Q: What does LDA give for Te substituting for S in HfSn3S2Se6 in P2/m (1 in 4) (remark: doubtful: it includes the strain energy of another functional's geometry)?
A: The substitution energy is 0.82 eV.

Task: estimate the HSE06+D3(BJ) result for P substituting for S (site 2 of 3) in Ga6Al2Se5S3 in P3m1 (1 in 9) (remark: doubtful: it includes the strain energy of another functional's geometry).
Answer: substitution energy 2.15 eV

Q: What does PBEsol give for Nb substituting for W in WO3 in P212121 (1 in 8)?
A: The substitution energy is 0.34 eV.

Q: What does MACE-MPA-0 (machine-learned potential) give for Br substituting for C in V2AlC MAX phase (1 in 8)?
A: The substitution energy is 4.84 eV.

Task: estimate the PBEsol result for Co substituting for Ni (site 1 of 2) in TiNi2 in P6_3/mmc (1 in 24).
Answer: substitution energy 0.16 eV

Task: estimate the LDA result for Cu substituting for Ni (14-fold site) in ScNi5Al4 in P4/mmm (1 in 20) (remark: doubtful: it includes the strain energy of another functional's geometry).
Answer: substitution energy 0.83 eV

Q: What does SevenNet-0 (machine-learned potential) give for Sn substituting for Si (site 5 of 7) in Si11C in Pmm2 (1 in 44)?
A: The substitution energy is 0.41 eV.

Q: What does r2SCAN+rVV10 give for Au substituting for Ir in ZrTaIr2 in P4/mmm (1 in 16)?
A: The substitution energy is 1.20 eV.

Q: What does r2SCAN+D3(BJ) give for Hf substituting for La in Rb3LaCl6 in R-3 (1 in 4)?
A: The substitution energy is 3.33 eV.

Q: What does HSE06 give for Cl substituting for S (site 1 of 3) in a sheet of TaWS3Se (1 in 18) (remark: doubtful: it includes the strain energy of another functional's geometry)?
A: The substitution energy is -0.20 eV.

Q: What does r2SCAN give for Te substituting for Sb in CdGaSbSe in R3m (1 in 13) (remark: doubtful)?
A: The substitution energy is 0.23 eV.

Q: What does r2SCAN give for Al substituting for Si (site 2 of 2) in CaSi3 in I4/mmm (1 in 48)?
A: The substitution energy is -0.03 eV.

Task: estimate the r2SCAN+rVV10 result for Se substituting for P in chalcopyrite CdGeP2 in I-42d (1 in 16).
Answer: substitution energy 0.43 eV

Task: estimate the r2SCAN result for Si substituting for As (site 4 of 4) in InGa6As7 in Imm2 (1 in 14).
Answer: substitution energy 1.58 eV

Q: What does PBEsol give for Sb substituting for Pb (site 1 of 2) in Pb7SnS8 in I4/mmm (1 in 14) (remark: doubtful)?
A: The substitution energy is 1.13 eV.

Task: estimate the PET-OMat-S (machine-learned potential) result for Ni substituting for Co (next to 8 Co and 4 Pd) in Co5Pd3 in I4/mmm (1 in 20).
Answer: substitution energy -0.06 eV